With r²SCAN+rVV10, we obtain for PdTa2O7 (space group P21/c, No. 14) a ΔE_f of -2.33 eV/atom.
With r²SCAN+rVV10, we obtain for CoGaNbS4 (space group Pnnm, No. 58) a ΔE_f of -0.91 eV/atom.